DFT results

compound, space group, case, theory, remark, result, measured
L12 NbZn₃, -, -, PBE, -, formation energy -0.2 eV per atom, -
RbZn₂(SeO₃)₂(OH), P-1, -, r²SCAN, -, net magnetic moment 0.0 μB per atom, -
Na₂GeTeO₆, R3, -, r²SCAN, -, hole self-trapping energy 1.01 eV; depth of the self-trapped hole's level 2.75 eV, -
Ti2WC3, C2/m, -, r²SCAN, -, volume 10 Å³ per atom, -
"crystal of WS₂ with niobium doping of 10^19.7 per cm³, thermally annealed at 650 °C following 675 °C growth at anion share 0.6 under hydrogen at 10^−0.5 bar", -, -, VASP (PBEsol with hybrid band edges), "hydrogen from H2 or its compound with the anion, whichever gives it the lower chemical potential", log10 of the holes per cm³ 18.52; acceptor level 0.186 eV; supersaturation -0.215 eV, -
Lu3O3SCl, R-3m, -, r2SCAN+rVV10, -, calculated band gap 3.6 eV, -
Pr₄O₄S₃, Amm2, -, HSE06, -, density 5.62 g/cm³; energy above competing phases 19 meV/atom, -
Cs₄Bi₅Te₁₀, R-3m, -, r²SCAN, -, formation energy -0.6 eV per atom, -
Mg(pyrazine)2NbOF5, -, -, our DFT code (PBE-D4), -, free diameter at the neck 3.52 Å; binding of CO2 47.3 kJ/mol; binding of C2H2 50.7 kJ/mol; binding of Xe 34.6 kJ/mol, -
La₃GdO₆, P3m1, -, r²SCAN, -, formation energy -3.7 eV per atom, -
"CdTe: CdTe with 1 In and 1 P added, and 1 Cd and 2 Te removed, in charge state −2, structure 77a8cb", -, -, our DFT code (PBEsol), -, energy from the start 0.29 eV, -
YInF₆, R-3, -, r2SCAN+rVV10, -, net magnetic moment 0.0 μB per atom, -
Ra₃BiBO₃, R3m, -, r2SCAN+rVV10, -, formation energy -2.4 eV per atom, -
In recoil in InAs under −0.5% strain, -, -, PBEsol Born-Oppenheimer dynamics with relativistic knock-on kinematics, -, least electron energy that displaces 306 keV, -
KPbF3, R3c, -, HSE06, -, calculated least direct gap 5.72 eV, -
PtSi₃₉, I-4, -, r2SCANh, -, volume 20 Å³ per atom, -
AgCuZnBr₄, I-4, -, HSE06, -, calculated least direct gap 2.86 eV, -
Pa₂O₅ (diprotactinium pentoxide), C2/c, -, PBE, -, density 8.00 g/cm³; energy above competing phases 63 meV/atom; cohesive energy 7.72 eV/atom, "Pa2O5 (cubic fluorite-related, Fm-3m): density = 11.14 g/cm³"
BiAuW₂O₈, C2/c, Nb-for-W substitution, "the study of a defect (r2SCAN, against HSE06's band edges, with one trapped carrier's self-interaction removed)", -, "defect's formation energy in mid-gap, under the growth that favours it -0.39 eV; peak energy of the acceptor's emission 1.70 eV", -
Ru3Ir3Pt2P4, P-43m, -, r²SCAN, -, net magnetic moment 0.0 μB per atom, -
Zr₄Al₃C₆, R3m, -, r²SCAN, -, density 5.22 g/cm³; energy above competing phases 205 meV/atom; cohesive energy 6.63 eV/atom; states at Fermi level 0.11 per eV per atom, -
CuZn₄, P3m1, -, r²SCAN, -, density 8.03 g/cm³; energy above competing phases 51 meV/atom; cohesive energy 1.98 eV/atom; states at Fermi level 0.24 per eV per atom, -
Au₂ZrAl (311), Fm-3m, -, r²SCAN, perhaps lowered by a distortion, surface energy 1.3 J/m², -
AcPt₂Si₂, C2/m, -, r²SCAN, -, formation energy -1.1 eV per atom, -